Computed values

r²SCAN gives a MoCoP(100) slab in Pnma (5.7 Å film) an electron work function of 4.95 eV.

r2SCAN+D3(BJ) predicts that substitutional Sc on the Ti site (ScTi) in Hf₂TiSiC₄ in P3m1 (1 in 4) has a substitution energy E_sub of 1.32 eV.

r²SCAN predicts that IrCo2Ni in P4/mmm has an average DOS within approximately ±0.4 eV of the Fermi level of 0.837 states/eV per atom, a spin polarisation of the electronic states near the Fermi level of -41.72 % and a max. atomic spin moment ms of 2.113 μB.

r²SCAN predicts that a HNiOCl(112̄0) slab in P6₃mc (5.0 Å film) has a surface formation energy of 0.58 J/m².

r²SCAN gives Rb₆Ag₃Cr₃Se₂Cl₁₆ in P1 (middle pair) a d_min(Se–Se) of 2.858 angstrom.

r²SCAN gives BaTiAsPO₈ in P3 (remark: doubtful: two programs disagree under PBEsol) a mean As–neighbor distance (4 nearest neighbors) of 1.690 angstrom.

r²SCAN gives Mo₅B₂As in I4/mcm a density of 9.327 g/cm3, a mean nearest-neighbour distance of 2.305 angstrom, a lattice constant a of 6.052 angstrom, a lattice parameter c of 11.20 angstrom and a mean As–neighbor distance (10 nearest neighbors) of 2.640 angstrom.

Experimentally, undoped BP (phase not stated) has a band gap of 2.1 eV (approximate value). HSE06 gives Cr substituting for B in wurtzite BP in P63mc (1 in 36) a theoretical widest band gap in the vicinity of the Fermi level of 0.217 eV, a theoretical energy separation between the highest filled and lowest empty states of 0.000 eV, a total spin magnetic moment of the cell of 3 μB and a max. atomic spin moment ms of 2.736 μB.

vdW-DF-C09 predicts that CdZn2STe2 in Cm has a V/N of 27.5 Å³/atom.

r2SCAN+rVV10 gives a neutral Se vacancy (site 2 of 2) in Cd3SeTe2 in Cm (36-atom cell) a theoretical widest band gap in the vicinity of the Fermi level of 1.389 eV and a theoretical energy separation between the highest filled and lowest empty states of 1.389 eV.

HSE06 predicts that the (0001) surface of Mg4IrCu2 in R-3m (14.1 Å film) has a theoretical energy gap of 0.00 eV.

GGA-PBEsol predicts that Au substituting for Co (next to 1 Co, 2 Fe, 7 Ni and 2 Pd) in Fe3Co3PdNi9 in Pm (1 in 6) has an average DOS within approximately ±0.4 eV of the Fermi level of 1.031 states/eV per atom, a spin polarisation of the electronic states near the Fermi level of -54.82 %, a total spin magnetic moment of the cell of 36.33 μB and a max. atomic spin moment ms of 2.790 μB.

HISS gives a (110) film of AuAg6Zn2 (about 11 Å thick (on the ordered crystal's own axes)) an electron work function of 4.06 eV.

LDA predicts that Al₂GaB₃N₆ in P31m has a direction-averaged hole mass mh (harmonic mean) of 0.855 m₀.

r²SCAN predicts that W₂Mo₄RuIr in Pmmm has a bulk modulus B of 305 GPa.

GGA-PBEsol gives substitutional Ru on the Ir site (RuIr) in ZrIr₂Zn in Fm3̄m (1 in 16) a substitution energy E_sub of 0.36 eV.

BEEF-vdW gives a neutral Mo-on-Co antisite defect (MoCo) in MoCo₂Al in Fm3̄m (32-atom cell) an average DOS within approximately ±0.4 eV of the Fermi level of 0.751 states/eV per atom, a spin polarisation of the electronic states near the Fermi level of 26.57 %, a total spin magnetic moment of the cell of 20.3 μB and a max. atomic spin moment ms of 1.298 μB.

HSE06 gives a Pd₃AsSe(001) slab in C2/m (12.8 Å film) an average DOS within approximately ±0.2 eV of the Fermi level of 0.399 states/eV per atom.

LDA gives a PdAuAg₄(010) slab in C2/m (8.1 Å film) an electron work function of 4.81 eV.

HSE06 predicts that a neutral Mg vacancy (VMg) in MgPt₂In in I4/mmm (32-atom cell, from the pure elements) (remark: doubtful: it includes the strain energy of another functional's geometry) has a defect formation energy of 1.94 eV.

r²SCAN predicts that Si substituting for Al (next to 6 Al, 3 Cu and 3 Ti) in Ti2CuAl in P3m1 (1 in 8) has an average DOS within approximately ±0.4 eV of the Fermi level of 0.887 states/eV per atom.

GGA-PBEsol gives Rh substituting for Si in CsCl-type RuSi in Pm-3m (1 in 16) a substitution energy E_sub of 2.40 eV.

LDA predicts that a two-dimensional crystal of OsTlOCl₄ in C2/m (1 layer) (remark: doubtful) has an average DOS within approximately ±0.2 eV of the Fermi level of 0.433 states/eV per atom.

GGA-PBEsol predicts that an ordered Sr₁.₅Ca₀.₅Zn(110) slab in P4/mmm (5.5 Å film) has a theoretical energy gap of 0.00 eV.